Calculated properties

When a B interstitial in m-HfO2 (charge 0, spin 1/2, about C1 symmetry, nucleus: Hf with 7 O at 2.10 to 2.21 Å and 1 B at 2.36 Å, 2.36 Å from the atom with the most spin) is calculated with HSE06 (remark: hardly checked against measurements for such a metal; this charge is never the stable one; the orbital term is left out, and may be large; the isotropic part lacks core polarization), the isotropic hyperfine coupling constant of ¹⁷⁷Hf is -20.6 MHz and the ¹⁷⁷Hf anisotropic hyperfine parameter b (A∥ = a + 2b) is 9.03 MHz.